DFT results

Within RPBE//rev-vdW-DF2, the step in which adsorbed cyclo[CH(SiI2)CHCHCHCH] gives up I to the Si/Ti-terminated TiSi2(131) surface of the C54 phase (axes a < b < c), leaving cyclo[CH(SiI)CHCHCHCH]* is found to have a transition-state energy relative to the adsorbed reactant of 0.30 eV.
the reaction Ni(CH2CHCH2)2* → Ni(CH2CHCH2)(CH2CCH2)* + H* on Ni-terminated δ-Ni2Si(100) (axes b < a < c) precovered with 13.4 Si per nm² (1.05 nm² cell) was studied in optB88-vdW//rev-vdW-DF2 (remark: the same calculation in rev-vdW-DF2 missed its lab check on clean surfaces' barriers; the surface itself rearranges; the barrier may be far too high, as the path may not begin at the reactant's lowest pose; DFT didn't follow the whole path), where its transition-state energy relative to the adsorbed reactant equals 1.49 eV.
Within r²SCAN+rVV10//rev-vdW-DF2, the reaction Rh(C2H4)2(Cp)* → Rh(C2H4)2* + (Cp)* on Rh(111) precovered with 5.1 O per nm² (1.57 nm² surface supercell) (remark: the same calculation in rev-vdW-DF2 missed its lab check on clean surfaces' barriers; the energy of spin polarization is rev-vdW-DF2's; only an estimate, as no saddle converged; the slab's lower magnetic state isn't used) is found to have a transition-state energy relative to the adsorbed reactant of 0.89 eV.
Within optB88-vdW//rev-vdW-DF2, the reaction AlH(CH3)2* → Al(CH3)2* + H* on Al-terminated γ-TiAl(110) precovered with 17.5 F per nm² (1.37 nm² surface supercell) (remark: the same calculation in rev-vdW-DF2 missed its lab check on clean surfaces' barriers; the surface itself rearranges; an adsorbed state may be short-lived; it may split as it lands; the layer has a lower arrangement that the search missed; the barrier may be too high, as the path starts above the reactants' lowest state; the layer rearranges into a higher form than its reference, and a lower one may exist; the search may have missed a lower arrangement of the layer; may include a further rebuilding of the surface) is found to have a transition-state energy relative to the adsorbed reactant of 1.12 eV.
Within RPBE//rev-vdW-DF2, the reaction Co(PF3)3* → Co(PF3)2* + PF3* on Co(0001) (remark: a bond is so stretched that an adsorbate may be little more than its pieces; a ligand is bound by another atom than usual) is found to have a transition-state energy relative to the adsorbed reactant of 0.47 eV.
Within RPBE//rev-vdW-DF2, the reaction AlH3(N(CH3)3)* → AlH2(N(CH3)3)* + H* on Mo(110) precovered with 5.3 I per nm² (1.12 nm² cell) (remark: it may split as it lands) is found to have a transition-state energy relative to the adsorbed reactant of 0.28 eV.
the reaction Al(CH3)2Cl* → Al(CH3)2* + Cl* on Al-terminated RuAl(100) precovered with 14.9 Al per nm² (1.07 nm² cell) was studied in optB88-vdW//rev-vdW-DF2 (remark: the same calculation in rev-vdW-DF2 missed its lab check on clean surfaces' barriers; the layer is metastable), where its transition-state energy relative to the adsorbed reactant equals 0.26 eV, its transition-state energy relative to the gas-phase reactant equals -1.00 eV and its transition-state destabilization relative to the clean surface, both energies referenced to the gas (positive = less stable) equals 0.28 eV.
the splitting of AlH(CH3)2* into AlH(CH3)* and CH3* on the aluminum-terminated (110) face of Al3Ti already carrying 15.0 adsorbed fluorine atoms per square nanometer (1.4 nm² surface supercell) was studied in optB88-vdW//rev-vdW-DF2 (remark: the same calculation in rev-vdW-DF2 missed its lab check on clean surfaces' barriers; the surface itself rearranges; an adsorbed state may be short-lived; the layer has a lower arrangement that the search missed; the barrier may be too high, as the path starts above the reactants' lowest state; the saddle has no imaginary mode on a rigid slab; the layer rearranges into a higher form than its reference, and a lower one may exist; may include a further rebuilding of the surface; the saddle is mainly another motion than the bond's breaking), where its transition-state energy relative to the adsorbed reactant equals 1.62 eV.